Computed values

Calculations on Ge2Sn2Si3C (space group Amm2) with DFT (PBEsol) (remark: doubtful: the cell and its end members may not have kept one structure) yield a mixing enthalpy with respect to Amm2 Ge2Si5C and Amm2 Ge2Sn5C of 10.53 meV per atom.
Calculations on Ge2Sn3Si2C (space group Amm2) with PBEsol+SOC (remark: doubtful: it includes the strain energy of another functional's geometry) yield a mixing enthalpy with respect to Amm2 Ge2Si5C and Amm2 Ge2Sn5C of 140.9 meV per atom.
With hybrid DFT (HSE06), we obtain for Ge2Sn4SiC (space group Amm2) (remark: doubtful: the cell and its end members may not have kept one structure) a mixing enthalpy with respect to Amm2 Ge2Si5C and Amm2 Ge2Sn5C of 9.779 meV per atom.